Calculated properties

r2SCAN with HSE06 band edges run on orthorhombic calcium metagermanate perovskite, aluminum-for-germanium substitution finished: zero phonon line (electron capture at charge 0) = 3.02 eV, relaxation energy (electron capture at charge 0) = 0.96 eV, mean phonon energy (electron capture at charge 0) = 65 meV, lower bound on the Huang Rhys factor (electron capture at charge 0) = 14.7, classical barrier to nonradiative capture (electron capture at charge 0) = 1.10 eV, emission peak if radiative (electron capture at charge 0) = 2.06 eV
r2SCAN+rVV10 with HSE06 band edges run on orthorhombic AsCaMgSbSr (space group No. 36), erbium-for-calcium substitution (remark: 4f levels left out) finished: transition level above valence band (+1/0) = 1.54 eV, transition level below conduction band (+1/0) = 0.02 eV
r2SCAN+rVV10 run on rhombohedral InCl3 (indium(III) chloride) (space group No. 148) finished: layer thickness between outermost nuclei = 2.89 Å, layer strain when freed = 0.2 %, layer spacing in the crystal = 5.92 Å, shortest contact between layers = 3.68 Å
r²SCAN run on orthorhombic Na2O7Si2Zn2(100) surface (space group No. 40), top layer a half layer of Na, then O finished: outer atoms move out from slab middle (Na) = -0.36 Å